DFT results

[r²SCAN] CuPd6AuSn4 (space group P-3m1), (10-10) surface, 3.9 Å film: average DOS within approximately ±0.2 eV of the Fermi level = 0.457 states/eV per atom
[r²SCAN] PdZr6Te2 (space group #189), (10-10) surface plane, t_film = 13.3 Å: average DOS within approximately ±0.2 eV of the Fermi level = 0.987 states/eV per atom
[GGA-PBEsol] Mo4WNb2 (space group #42): average DOS within approximately ±0.2 eV of the Fermi level = 0.550 states/eV per atom, modulus of rigidity (Hill average) = 105.0 GPa, Hill-averaged Young's modulus = 277.4 GPa, polycrystalline Poisson's ratio ν (Hill average) = 0.321, polycrystalline longitudinal sound velocity = 5.950 km/s, vt (polycrystal) = 3.058 km/s
[GGA-PBEsol] Sc4FeTe (space group C2/c), (010) surface, 12.1 Å film: average DOS within approximately ±0.2 eV of the Fermi level = 1.250 states/eV per atom
[HSE] CrWB (space group #62), (100) surface plane, t_film = 8.8 Å: average DOS within approximately ±0.2 eV of the Fermi level = 0.442 states/eV per atom
[HSE] Y5SiSe5 (space group #12), (100) surface plane, t_film = 12.1 Å: average DOS within approximately ±0.2 eV of the Fermi level = 0.240 states/eV per atom
[r²SCAN] Ni3PtFe4 (space group #160), (11-20) surface plane, t_film = 3.8 Å: average DOS within approximately ±0.2 eV of the Fermi level = 0.723 states/eV per atom
[r2SCAN+D3(BJ)] Ta2Hf2S3Se5 (space group #6), sheet, 1L: average DOS within approximately ±0.2 eV of the Fermi level = 0.367 states/eV per atom